DFT results

DFT-r2SCAN gives a (100)-oriented surface of B19 IrW (11.1 Å film) a work function φ of 5.0 eV.
DFT-r2SCAN gives a Bi<sub>Si</sub> center (next to 4 Si) in Sn<sub>2</sub>GeSi<sub>5</sub> (R3m, No. 160) (1 in 20) a substitution energy E<sub>sub</sub> of 1.1 eV.
DFT (LDA) gives a Sn<sub>Mn</sub> center in MnInO<sub>3</sub> (P6<sub>3</sub>/mmc, No. 194) (25% Sn) (remark: not the ground state; doubtful) a density of states within about 0.4 eV of the Fermi energy of 0.195 states/eV per atom and a spin polarization ratio near the Fermi energy of 1.07 %.
EAM (force field) gives L12 Au<sub>3</sub>Pt (Pm-3m, No. 221) a V/N of 16 Å³ per atom.
PBE+D3(BJ) gives CdI2-type MgI<sub>2</sub> a direction-averaged hole mass m<sub>h</sub> (harmonic mean) of 0.680 mₑ.
DFT-PBE predicts that a Ti<sub>Zr</sub> center in VZrHfN<sub>3</sub> (P-3m1, No. 164) (16.7% Ti) (remark: doubtful: the cells may differ in a second way, such as a distortion that only some of them made, so their differences needn't come from the stated change) has a density of states within about 0.4 eV of the Fermi energy of 0.473 states/eV per atom.
PET-MAD-S 1.6 (machine-learned potential) predicts that the (100) surface of ThOS (P4/nmm) (7.9 Å film) has a surface energy σ of 1.1 J/m^2.
r2SCAN+rVV10 gives a (110)-oriented surface of Mn<sub>2</sub>CoFe (F-43m, No. 216) (4.0 Å film) a largest atomic spin magnetic moment of 4.021 Bohr magnetons.
PBE+D3(BJ) predicts that a two-dimensional crystal of GaS (R-3m, No. 166) (2 layers) has a conduction band minimum below the vacuum level of 3.9 eV.
DFT-PBEsol gives a neutral V<sub>Pd</sub> center in PdPtSi<sub>2</sub> (P2<sub>1</sub>/m, No. 11) (32-atom cell) a density of states within about 0.4 eV of the Fermi energy of 0.254 states/eV per atom.
PET-OMat-S (machine-learned potential) predicts that a (101)-oriented surface of tetragonal Fe<sub>2</sub>BaAs<sub>2</sub> (7.6 Å film) has a surface energy σ of 0.7 J/m^2.
DFT-PBEsol predicts that Pb3ZrSn2O9 (Amm2) has a V/N of 14 Å³ per atom.
DFT-PBEsol predicts that NbZrPbSrO<sub>6</sub> (P2/m, No. 10) has a formation energy of -2.7 eV/atom.
PBEsol+D3 predicts that a neutral V<sub>Zn</sub> center in ZnSiO<sub>3</sub> (C2/m, No. 12) (30-atom cell) (remark: doubtful: the moment doesn't fit the electron count, so bands are partly filled on this k-mesh) has a total spin moment per cell of 1.849 Bohr magnetons and a largest atomic spin magnetic moment of 0.347 Bohr magnetons.
DFT-r2SCAN gives a two-dimensional crystal of Ga<sub>2</sub>NiS<sub>4</sub> a largest atomic spin magnetic moment of 1.392 Bohr magnetons.
SevenNet-0+D3(BJ) (machine-learned potential) predicts that ZnMgCl<sub>4</sub> (C2/m, No. 12) has a formation energy of -1.6 eV/atom.
optB88-vdW gives a (010)-oriented surface of CdAg<sub>2</sub> (Immm, No. 71) (8.3 Å film) a calculated energy band gap of 0.0 eV.
DFT-PBE gives the (111) surface of cubic SrF2 (Fm-3m) (16.9 Å film) a surface energy σ of 0.3 J/m^2. As measured, it has a surface energy of 0.356 J/m² (single crystal, (111) face, cleavage).
r2SCAN+D3(BJ) predicts that Pt<sub>4</sub>SSe<sub>7</sub> (Pm, No. 6) has a cell length a of 5.221 Å, a unit cell dimension b of 7.413 Å, a cell parameter along the c axis of 6.421 Å, a D<sub>calc</sub> of 9.123 g/cc, an average nearest-neighbour interatomic distance of 2.475 Å and a ∠(a, c) of the conventional cell of 90.04 degrees.
DFT-r2SCAN predicts that the (010) surface of VCrAs2 (Pmc21) (12.3 Å film) has a work function φ of 3.3 eV.
DFT-PBEsol gives the (010) surface of GeSi2N4 (P21/m) (4.4 Å film) a surface energy σ of 2.7 J/m^2.
DFT-r2SCAN predicts that a (100)-oriented surface of Mg<sub>5</sub>Se<sub>2</sub>Te<sub>3</sub> (C2/m, No. 12) (9.2 Å film) has an ionization energy of 5.4 eV.
HSE06@PBE predicts that a neutral V<sub>O</sub> center (4-fold site) in baddeleyite-type HfO<sub>2</sub> (24-atom cell) has a calculated widest DOS gap near the Fermi level E<sub>F</sub> of 2.978 eV and a calculated HOMO-LUMO energy gap ΔE<sub>HL</sub> of 2.312 eV. Measurements on undoped HfO2 (monoclinic, P21/c) find a band gap of 5.7 eV.
WC predicts that the Ge3SSeTe(11-20) surface (P3m1) (5.9-Å-thick slab) has a conduction band minimum below the vacuum level of 4.1 eV.